{"compound": "In4GaSbAs4", "space_group": "I4mm", "method": "LDA", "remark": "doubtful: it relaxed to a cell whose proportions differ from the given one's by over 8%", "formation energy [eV/atom]": -0.02}
{"compound": "Fe3CoPd3Ni5", "space_group": "Pmm2", "method": "MACE-MPA-0 (machine-learned potential)", "bulk modulus B_0 [GPa]": 185}
{"compound": "BaSrGa8", "space_group": "C2/m", "system": "-2% [100] uniaxial strain", "method": "GGA-PBE", "atomic volume [Å3/atom]": 22.5}
{"compound": "BiRuFe2O6", "space_group": "R3", "method": "GGA-PBEsol", "atomic volume [Å3/atom]": 11.4}